Formula; Space group; Theory; Result
GaCoS2Cl; C222; r²SCAN; "largest site-resolved magnetic moment 2.39 Bohr magnetons; magnetic polarization J 0.00 T; energy of the lowest non-ferromagnetic order relative to the ferromagnetic state -35 meV per magnetic atom"
Th3PaO8; R-3m; HSE06; calculated band-gap energy 2.03 eV
Hg2Tl3F7; I4/mmm; r²SCAN; net magnetization 0.00 Bohr magnetons per atom
In2Ag2GeSe6; Cc; r²SCAN+rVV10; "theoretical density 5.75 g/cm3; decomposition energy (negative if stable) 7 meV atom⁻¹; atomisation energy per atom 3.35 eV per atom"